Calculated properties

Compound  System  Theory  Remark  ΔrH(298 K) [kJ mol⁻¹]
gas-phase ligand exchange Rh(hfac)(CO)2 + AlH3 → RhH(CO)2 + AlH2(hfac)  hfac: hexafluoroacetylacetonate  PW6B95-D3(BJ)//ωB97X-D3(BJ)  not checked against measurements  -88.6